Q: What does HSE06 give for CsBiCo2Br8 (R-3)?
A: The theoretical min. direct gap is 3.42 eV and the theoretical band gap with SOC is 2.83 eV.

Task: estimate the HSE06 result for K$_3$Y(PO$_4$)$_2$ (P$\bar{3}$m1, No. 164).
Answer: theoretical min. direct gap 6.86 eV and theoretical band gap with SOC 6.73 eV

Task: estimate the GW (G0W0 from r2SCAN) result for SrCaMgBi$_2$ (Cmc2$_1$, No. 36).
Answer: theoretical min. direct gap 1.20 eV, VBM quasiparticle weight Z 0.77, quasi-particle pole strength at the conduction band bottom 0.77, theoretical band gap with SOC 0.61 eV and theoretical minimum direct band gap with spin-orbit coupling 0.80 eV

Q: What does HSE06 give for Bi$_2$O$_3$ (P4$_2$/nmc, No. 137)?
A: The theoretical min. direct gap is 2.58 eV, the theoretical band gap with SOC is 2.30 eV and the theoretical minimum direct band gap with spin-orbit coupling is 2.47 eV.
Experiment gives Bi2O3 (phase not stated) a band gap of 2.8 eV (n-type). Experiment gives Bi2O3 (β, tetragonal, P-421c) a band gap of 2.58 eV.